Compound & Space group & observed & Theory & Remark & Result \\
\hline
H₂YGaO₄ & Pm & - & DFT-PBE & - & G_VRH 41.08 GPa; VRH Young's modulus 110.2 GPa; highest phonon frequency at q = 0 for the cell used in the calculation 2923 cm^-1; energy of mixing ΔE_mix (reference states: HYO₂ and HGaO₂, both in space group Pmn21) 64.48 meV per atom; Poisson's ratio νH in the Hill approximation 0.341; polycrystalline longitudinal elastic wave velocity vl 6.031 km s⁻¹ \\
MgCdZnO₃ & P3m1 & - & MACE-MPA-0+D3(BJ) (machine-learned potential) & - & G_VRH 28.64 GPa; VRH Young's modulus 79.05 GPa; C11 147.1 GPa; C12 87.42 GPa; C13 85.31 GPa; C33 183.5 GPa \\
ZnCdTe₂ & P4̄m2 & - & DFT (LDA) & - & G_VRH 19.66 GPa; VRH Young's modulus 52.20 GPa; energy of mixing ΔE_mix (reference states: CdTe and ZnTe, both in space group F4̄3m) 10.80 meV per atom; Poisson's ratio νH in the Hill approximation 0.328; polycrystalline longitudinal elastic wave velocity vl 3.565 km s⁻¹; polycrystalline shear wave velocity 1.806 km s⁻¹ \\
BiSb₃Se₂Te₄ & Cm & - & PET-MAD-S 1.6+D3(BJ) (machine-learned potential) & - & G_VRH 17.29 GPa; VRH Young's modulus 43.07 GPa; Poisson's ratio νH in the Hill approximation 0.245 \\
Li₂TaNbO₆ & R3̄ & - & MACE-MPA-0 (machine-learned potential) & - & G_VRH 95.42 GPa; VRH Young's modulus 233.7 GPa; highest phonon frequency at q = 0 for the cell used in the calculation 883.0 cm^-1; Poisson's ratio νH in the Hill approximation 0.224; polycrystalline longitudinal elastic wave velocity vl 6.816 km s⁻¹; polycrystalline shear wave velocity 4.063 km s⁻¹ \\
Ti₂CoAl₃ & P4mm & - & MACE-MPA-0 (machine-learned potential) & - & G_VRH 53.36 GPa; VRH Young's modulus 141.2 GPa; C11 191.0 GPa; C12 93.42 GPa; C13 119.6 GPa; C33 150.8 GPa \\
MnCo & P4/mmm & - & MEAM (force field) & - & G_VRH 58.37 GPa; VRH Young's modulus 157.7 GPa; Poisson's ratio νH in the Hill approximation 0.351; polycrystalline longitudinal elastic wave velocity vl 5.540 km s⁻¹; polycrystalline shear wave velocity 2.657 km s⁻¹; θD from elastic constants 394.8 K \\
BiAuO₃ & Ama2 & - & SevenNet-l3i5 (machine-learned potential) & - & G_VRH 26.69 GPa; VRH Young's modulus 69.77 GPa \\
Li₄CuAgAu₂O₄ & Fmm2 & - & SevenNet-0 (machine-learned potential) & - & G_VRH 23.07 GPa; VRH Young's modulus 61.48 GPa; highest phonon frequency at q = 0 for the cell used in the calculation 578.7 cm^-1; energy of mixing ΔE_mix (reference states: Li₂AgAuO₂ and Li₂CuAuO₂, both in space group Fmmm) 11.56 meV per atom; Poisson's ratio νH in the Hill approximation 0.332; polycrystalline longitudinal elastic wave velocity vl 3.644 km s⁻¹ \\
CoIr₃C & P4/mmm & - & PET-OMat-S (machine-learned potential) & - & G_VRH 72.45 GPa; VRH Young's modulus 199.9 GPa; highest phonon frequency at q = 0 for the cell used in the calculation 500.6 cm^-1 \\
Ta₂Nb₂C₃ & R3m & - & PET-OMAD-S (machine-learned potential) & - & G_VRH 63.23 GPa; VRH Young's modulus 174.8 GPa; C11 420.1 GPa; C12 146.6 GPa; C13 173.8 GPa; C33 407.2 GPa \\
In₃NAsSb & Cm & - & PET-MAD-S 1.6 (machine-learned potential) & - & G_VRH 25.83 GPa; VRH Young's modulus 68.09 GPa; highest phonon frequency at q = 0 for the cell used in the calculation 471.1 cm^-1; Poisson's ratio νH in the Hill approximation 0.318; empirical Vickers hardness estimate 3.900 GPa; polycrystalline longitudinal elastic wave velocity vl 3.986 km s⁻¹ \\
TaRuNiAl & P4mm & - & PET-OMat-S (machine-learned potential) & - & G_VRH 59.19 GPa; VRH Young's modulus 161.0 GPa; C11 253.7 GPa; C12 137.3 GPa; C13 179.1 GPa; C33 233.5 GPa \\
Al₁₂P₉SbAs₂ & Cm & - & SevenNet-0 (machine-learned potential) & - & G_VRH 33.41 GPa; VRH Young's modulus 88.20 GPa; highest phonon frequency at q = 0 for the cell used in the calculation 414.9 cm^-1; energy of mixing ΔE_mix (reference states: Al₄P₃As and Al₄P₃Sb, both in space group R3m) -2.149 meV per atom; Poisson's ratio νH in the Hill approximation 0.320; empirical Vickers hardness estimate 5.044 GPa \\
Pb₄S₂SeTe & Cm & - & PET-MAD-S 1.6 (machine-learned potential) & - & G_VRH 23.06 GPa; VRH Young's modulus 59.38 GPa; Poisson's ratio νH in the Hill approximation 0.287 \\
Nb & Im-3m & shear modulus 37.5 GPa (bcc, polycrystal, 298 K, commercial purity), Young's modulus 103.95 GPa (bcc, 293 K), C11 246.5 GPa (bcc, single crystal, 300 K), C12 135 GPa (single crystal, 300 K), C44 28 GPa (bcc, single crystal, ultrasonic), Poisson's ratio 0.38 (annealed) & PET-MAD-S 1.6 (machine-learned potential) & - & G_VRH 7.86 GPa; VRH Young's modulus 23.01 GPa; C11 142.6 GPa; C12 88.74 GPa; C44 2.27 GPa; Poisson's ratio νH in the Hill approximation 0.464 \\
Cs₂ScTlCl₆ & Fm3̄m & - & DFT-PBEsol & - & G_VRH 5.41 GPa; VRH Young's modulus 15.01 GPa; C11 49.64 GPa; C12 8.34 GPa; C44 1.16 GPa; Poisson's ratio νH in the Hill approximation 0.387 \\
La₄As₃N & Pm3̄m & - & DFT-PBE & doubtful & G_VRH 43.12 GPa; VRH Young's modulus 107.6 GPa; Poisson's ratio νH in the Hill approximation 0.247; polycrystalline longitudinal elastic wave velocity vl 4.613 km s⁻¹; polycrystalline shear wave velocity 2.674 km s⁻¹; θD from elastic constants 293.3 K \\
Co₂TiSnO₆ & R3 & - & PET-OMat-S (machine-learned potential) & - & G_VRH 59.13 GPa; VRH Young's modulus 157.0 GPa; highest phonon frequency at q = 0 for the cell used in the calculation 633.0 cm^-1; energy of mixing ΔE_mix (reference states: CoTiO₃ and CoSnO₃, both in space group R3̄) 27.48 meV per atom; Poisson's ratio νH in the Hill approximation 0.328; polycrystalline longitudinal elastic wave velocity vl 6.392 km s⁻¹ \\
Pt₃Se₂Te₄ & Cm & - & SevenNet-l3i5 (machine-learned potential) & - & G_VRH 11.23 GPa; VRH Young's modulus 28.54 GPa; Poisson's ratio νH in the Hill approximation 0.271; polycrystalline longitudinal elastic wave velocity vl 2.007 km s⁻¹; polycrystalline shear wave velocity 1.125 km s⁻¹; θD from elastic constants 125.7 K \\
Co₅Cu & Cm & - & MACE-MPA-0 (machine-learned potential) & - & G_VRH 81.66 GPa; VRH Young's modulus 212.7 GPa; Poisson's ratio νH in the Hill approximation 0.302; polycrystalline longitudinal elastic wave velocity vl 5.675 km s⁻¹; polycrystalline shear wave velocity 3.020 km s⁻¹; θD from elastic constants 450.8 K \\
Zn₃HgTe₄ & P4̄3m & - & MACE-MPA-0 (machine-learned potential) & - & G_VRH 17.67 GPa; VRH Young's modulus 46.42 GPa; energy of mixing ΔE_mix (reference states: HgTe and ZnTe, both in space group F4̄3m) 13.73 meV per atom; Poisson's ratio νH in the Hill approximation 0.314; polycrystalline longitudinal elastic wave velocity vl 3.301 km s⁻¹; polycrystalline shear wave velocity 1.720 km s⁻¹ \\
Ga₃Al₂As₃P₂ & Cm & - & GFN1-xTB (tight binding) & - & G_VRH 33.00 GPa; VRH Young's modulus 84.49 GPa; highest phonon frequency at q = 0 for the cell used in the calculation 394.4 cm^-1; energy of mixing ΔE_mix (reference states: Ga₃Al₂P₅ and Ga₃Al₂As₅, both in space group Cm) -21.14 meV per atom \\
Mg2LaTaO6 & R-3 & - & MACE-MPA-0+D3(BJ) (machine-learned potential) & - & G_VRH 77.04 GPa; VRH Young's modulus 197.6 GPa; C11 272.1 GPa; C12 115.0 GPa; C13 85.12 GPa; C33 250.7 GPa \\
TiIn3O6 & R3 & - & MACE-MPA-0 (machine-learned potential) & - & G_VRH 51.50 GPa; VRH Young's modulus 137.9 GPa; highest phonon frequency at q = 0 for the cell used in the calculation 486.8 cm^-1; energy of mixing ΔE_mix (reference states: In₂O₃ and Ti₂O₃, both in space group R3̄c) 35.27 meV per atom \\
zincblende MgO & - & MgO (Fm-3m): Young's modulus 303.4 GPa (ceramic); MgO (periclase (rocksalt), Fm-3m): shear modulus 130.2 GPa (298 K, adiabatic) & DFT-PBE & - & G_VRH 47.37 GPa; VRH Young's modulus 124.8 GPa; C11 142.4 GPa; C12 100.2 GPa; C44 80.62 GPa \\
In₃Sb₃SeTe₂S₆ & Cm & - & MACE-MPA-0+D3(BJ) (machine-learned potential) & - & G_VRH 16.84 GPa; VRH Young's modulus 43.27 GPa; highest phonon frequency at q = 0 for the cell used in the calculation 276.5 cm^-1; energy of mixing ΔE_mix (reference states: In₃Sb₃SeTe₈ and In₃Sb₃SeS₈, both in space group Cm) 19.94 meV per atom; Poisson's ratio νH in the Hill approximation 0.285 \\
InGaAl₄P₆ & C222 & - & GFN1-xTB (tight binding) & - & G_VRH 34.61 GPa; VRH Young's modulus 89.25 GPa; highest phonon frequency at q = 0 for the cell used in the calculation 385.6 cm^-1; energy of mixing ΔE_mix (reference states: GaAl₂P₃ and InAl₂P₃, both in space group I4̄m2) -18.37 meV per atom; Poisson's ratio νH in the Hill approximation 0.289; empirical Vickers hardness estimate 5.225 GPa \\
Zn₂SeTe & P3m1 & - & PET-OMAD-S (machine-learned potential) & - & G_VRH 24.81 GPa; VRH Young's modulus 64.66 GPa; C11 90.33 GPa; C12 41.37 GPa; C13 30.62 GPa; C33 107.0 GPa \\
In₃GaP₄ & P4̄3m & - & PET-MAD-S 1.6+D3(BJ) (machine-learned potential) & - & G_VRH 35.25 GPa; VRH Young's modulus 90.58 GPa; energy of mixing ΔE_mix (reference states: InP and GaP, both in space group F4̄3m) 17.47 meV per atom; Poisson's ratio νH in the Hill approximation 0.285; empirical Vickers hardness estimate 5.323 GPa; polycrystalline longitudinal elastic wave velocity vl 5.008 km s⁻¹ \\
Ga₅N₂PSb₂ & Cm & - & SevenNet-l3i5 (machine-learned potential) & - & G_VRH 12.50 GPa; VRH Young's modulus 34.92 GPa; highest phonon frequency at q = 0 for the cell used in the calculation 331.3 cm^-1 \\
Au₂SbAsO₈ & C2 & - & MACE-MPA-0+D3(BJ) (machine-learned potential) & doubtful: it relaxed to a cell whose proportions differ from the given one's by over 8% & G_VRH 7.34 GPa; VRH Young's modulus 19.60 GPa; highest phonon frequency at q = 0 for the cell used in the calculation 753.1 cm^-1; energy of mixing ΔE_mix (reference states: AuAsO₄ and AuSbO₄, both in space group C2/c) 34.41 meV per atom; Poisson's ratio νH in the Hill approximation 0.336; polycrystalline longitudinal elastic wave velocity vl 2.228 km s⁻¹ \\